| formula | symmetry | functional | result |
|---|---|---|---|
| CuInSnS4 | Imma | r2SCAN meta-GGA | rms displacement along one axis at 298 K (Cu) 0.121 Å; rms displacement along one axis at 298 K (In) 0.097 Å; rms displacement along one axis at 298 K (Sn) 0.089 Å; rms displacement along one axis at 298 K (S) 0.087 Å |
| LiGeNbO5 | Pnma, #62 | r2SCAN meta-GGA | rms displacement along one axis at 298 K (Li) 0.167 Å; rms displacement along one axis at 298 K (Ge) 0.069 Å; rms displacement along one axis at 298 K (Nb) 0.066 Å; rms displacement along one axis at 298 K (O) 0.097 Å |
| InCuTeS | Cc, #9 | r2SCAN+rVV10 | rms displacement along one axis at 298 K (Cu) 0.132 Å; rms displacement along one axis at 298 K (In) 0.114 Å; rms displacement along one axis at 298 K (Te) 0.106 Å; rms displacement along one axis at 298 K (S) 0.106 Å |
| GaTeCl | Pnnm | r2SCAN+rVV10 | rms displacement along one axis at 298 K (Ga) 0.117 Å; rms displacement along one axis at 298 K (Te) 0.112 Å; rms displacement along one axis at 298 K (Cl) 0.158 Å |